First-principles data

We ran RPBE on r2SCAN geometries on Ta(Mo) in Mo3Al (Pm-3n) (remark: not checked against measurements) and found that its Ta impurity formation energy, referenced to bulk Ta and bulk Mo is -0.10 eV.
When the reaction RuCl2(CO)3* → RuCl2(CO)2* + CO* on Ru(0001) precovered with 7.9 NH per nm² (1.02 nm² cell) is calculated with harmonic transition-state theory on RPBE//rev-vdW-DF2 (remark: the barrier may be too high, as the path starts above the reactants' lowest state; the layer rearranges into a higher form than its reference, and a lower one may exist; may be too fast, as any rise to the separated fragments isn't counted), the log10 of the reactive sticking coefficient at 300 °C, neglecting site blocking by the layer is -6.9.
When an O atom (bonded to 2 In and 1 Ga; 3.18 Å from the defect) at an O vacancy (charge 0; the missing O was bonded to 4 In; nearest metals In at 1.7 Å, In at 2.3 Å, In at 2.6 Å, In at 2.7 Å and Ga at 2.9 Å) in amorphous In-Ga-O with In:Ga = 3:1 is calculated with LAK on r2SCAN geometries (remark: such values missed their lab check; a learned potential made the glass; it may ionize in a larger cell), the electric quadrupole coupling constant C_Q of the O-17 nucleus is 3.51 MHz.
We ran HSE06-D3(BJ)//r2SCAN+rVV10 on the reaction Ni(OCH3)* + Cl* + CH3OH(g) → Ni(OCH3)2* + HCl(g) at the added Ni atom (originally bonded to 4 Cl) on NiCl2(10-14) with a single extra NiCl2 formula unit (1.44 nm² surface cell) (remark: not checked against measurements) and found that its ΔE of ligand uptake is 0.44 eV.
When substitutional Hf on the Si site at the I3 (T2) (0001) stacking fault in Si (P63/mmc) (charge state 0) is calculated with r2SCAN (VASP), the Bader charge of Hf at the site nearest the fault plane is 1.5 e, the closest hafnium–silicon contact at the position nearest the plane of the fault is 2.573 Å, the off-center displacement of Hf at the site closest to the fault plane is 0.04 Å, the Bader charge on Hf in the bulk-like region far from the fault is 1.4 e, the smallest hafnium–silicon separation well away from the fault is 2.532 Å and the off-center displacement of Hf far from the fault is 1.04 Å.
We ran ωB97M-V/C-PCM//B3LYP-D4 on the aqueous cleavage of the In-O bond of In(OH)2(H2O)-OZn(OH)(H2O)2 (a cluster model of an oxide of In, Ga, Zn or Sn, such as IGZO or ITO) by HF2⁻ (3 further explicit waters, etchant at 1 mol/L, a path on which the metal first binds the new group) (remark: this method missed its lab check; includes the metal's uptake of water; the metal may hold too few waters; forms with a further bridge, which can be much lower, were left out) and found that its Gibbs energy ΔG of the post-reactive complex relative to the reactants at infinite separation (25 °C) is -51.0 kJ mol⁻¹.
When a freestanding nanowire (growth direction [0001], diameter 1.02 nm) of Ta2N (P-3m1) (wire stoichiometry Ta20N10, 30 atoms in the 1D unit cell) is calculated with RPBE on rescaled r2SCAN geometries (remark: not checked against measurements), the energy per atom relative to the bulk crystal at 0 K is 0.868 eV atom⁻¹ and the effective surface energy γ_eff at 0 K (excess energy per nominal area) is 2.61 J/m2.
When SiH3Cl adsorbed at 13.4 Si nm⁻² precoverage on the Ni-terminated δ-Ni2Si(100) surface (axes b<a<c) (surface cell area 1.05 nm²) is calculated with RPBE//rev-vdW-DF2 (remark: the same calculation in rev-vdW-DF2 missed its lab check on clean surfaces; it may split as it lands; it binds differently on the clean surface), the adsorption energy difference from the bare surface (positive if weaker) is 1.25 eV.